First-principles data

EtSH adsorbed on amorphous SiO2 with 4.1 F per nm², coverage 0.69 per nm², intact by ωB97M-V//r2SCAN+rVV10 (remark: not checked against measurements; one small patch, and a learned potential made the glass; the surface is metastable, as it has a lower form) => adsorption energy E_ads (negative = exothermic) -0.48 eV
HI on an a-HfO2 surface with an OH density of 6.7 nm⁻², undissociated, 0.84 molecules/nm² by ωB97M-V//r2SCAN+rVV10 (remark: not checked against measurements; one small patch, and a learned potential made the glass; at best metastable, as a reacted form is lower in r2SCAN+rVV10) => adsorption energy E_ads (negative = exothermic) -0.59 eV
MeSO3H adsorbed on β-Si3N4(0001) with 6.0 F and 6.0 NH per nm², undissociated, 0.67 molecules/nm² by r2SCAN+rVV10 (remark: not checked against measurements) => adsorption energy E_ads (negative = exothermic) -0.73 eV
CH3F on an a-Al2O3 surface with an OH density of 7.2 nm⁻², undissociated, 0.90 molecules/nm² by RPBE-D3//r2SCAN+rVV10 (remark: not checked against measurements; one small patch, and a learned potential made the glass; the surface is metastable, as it has a lower form) => adsorption energy E_ads (negative = exothermic) -0.45 eV
PH3/Si(111):CH3, with each top-layer Si bonded to a single CH3, undissociated, 0.87 molecules/nm² by ωB97M-V//r2SCAN+rVV10 (remark: not checked against measurements) => adsorption energy E_ads (negative = exothermic) -0.16 eV
acetic acid adsorbed on bare Ir(111), coverage 0.98 per nm², intact by vdW-DF2 (remark: the same calculation in r2SCAN+rVV10 missed its lab check) => adsorption energy E_ads (negative = exothermic) -0.52 eV
Si2H6* on O-precovered Ru(0001), 5.9 O nm⁻², in-plane cell area 1.02 nm² by RPBE//rev-vdW-DF2 (remark: the same calculation in rev-vdW-DF2 missed its lab check on clean surfaces; an adsorbate has partly split; it may split as it lands) => E_ads (negative if bound) -2.53 eV
SiF4 on the (111) surface of molybdenum by optB88-vdW//rev-vdW-DF2 (remark: the same calculation in rev-vdW-DF2 missed its lab check) => E_ads (negative if bound) -0.39 eV, energy of formation from HF(g), SiH4(g) and H2(g) -5.75 eV
H2O on rutile TiO2(110) with a chlorinated surface of 2.6 terminal and 2.6 bridging Cl per nm², undissociated, 0.87 molecules/nm² by rev-vdW-DF2//r2SCAN+rVV10 (remark: not checked against measurements; depends on the slab's thickness) => adsorption energy E_ads (negative = exothermic) -1.14 eV
SiH4 adsorbed on Ge(110), with one H on each top Ge atom, coverage 0.74 per nm², intact by rev-vdW-DF2//r2SCAN+rVV10 (remark: not checked against measurements) => adsorption energy E_ads (negative = exothermic) -0.15 eV